- Sr₇HgO₈ (Fm3̄m): r2SCAN meta-GGA theoretical density 5.82 g cm⁻³, formation energy with respect to competing phases 50 meV atom⁻¹, cohesive energy of the solid 4.88 eV atom⁻¹
- SiTe₄O₄F₂₀ (I4̄): r2SCAN meta-GGA r2SCAN electronic dielectric constant 1.97
- MgIr₃GeSb (Pnma), spin-unpolarized: r2SCAN meta-GGA formation energy from the elements -0.23 eV atom⁻¹
- Na₂TbAu₂Te₄ (203̄) surface (C2/m): r2SCAN meta-GGA surface formation energy 0.25 J m-2